Simulation summary

## Rh2Pd3 (R-3m)
r²SCAN results
nearest neighbours (Rh–Rh): 2.62 Å
nearest neighbours (Rh–Pd): 2.73 Å
nearest neighbours (Pd–Pd): 2.74 Å

## Ba2PtAuN (P4/mmm)
HSE06 results
calculated band gap: 0.00 eV

## Mg3Rh2Pt (P-3m1)
r²SCAN results
unscreened plasma energy of free electrons: 6.13 eV
least unscreened plasma energy over polarisations: 5.86 eV
lowest plasmon: 15.37 eV
plasmonic quality −ε1/ε2 at 633 nm: 0.56
sunlight absorbed by an opaque piece: 33 %
daylight through a 10 nm film: 29 %

## AsCl11 (P-1, #2)
r²SCAN+rVV10 shifted to the HSE06 gap results
refractive index at 589 nm (at 27° from c): 1.83
refractive index at 589 nm (at 53° from b): 2.29
refractive index at 589 nm (at 44° from a): 2.84

## La2Rh3PdGa4 (P-4m2, #115)
r²SCAN results
field gradient Vzz (La): 1.83 ×10²¹ V/m²
field gradient's asymmetry (La): 0.34
quadrupole coupling size (La): 9.12 MHz
highest NQR line (La): 1.93 MHz
field gradient Vzz (Pd): 7.66 ×10²¹ V/m²
field gradient's asymmetry (Pd): 0.00

## MnNb4S8 (P6_3/mmc, #194)
r²SCAN results
states at the Fermi level: 0.39 per eV per atom

## Co5Pd (Cmmm, #65)
r²SCAN results
nearest neighbours (Co–Co): 2.45 Å
nearest neighbours (Co–Pd): 2.57 Å

## Ni2IrPd (P4/mmm, #123)
r²SCAN results
log moment slope with log volume: 2.32
hydrostatic bulk modulus: 228 GPa

## LuZn3N3 (P6_3/mmc, #194)
HSE06 results
calculated band gap: 1.70 eV

## Y2SnTe (I4_1/amd, #141)
r²SCAN+rVV10 results
colour CIELAB (L*): 68
colour CIELAB (a*): 0.00
colour CIELAB (b*): 2
colour CIELAB (C*): 2

## FeZrF6 (P-1, #2)
r²SCAN+U results
energy above hull: 20 meV/atom
density: 3.49 g/cm³

## Sr3Ca2Si2N6 (C2/c, #15)
r²SCAN results
mean Bader charge (Sr): 1.48 e
mean Bader charge (Ca): 1.45 e
mean Bader charge (Si): 3.08 e
mean Bader charge (N): -2.25 e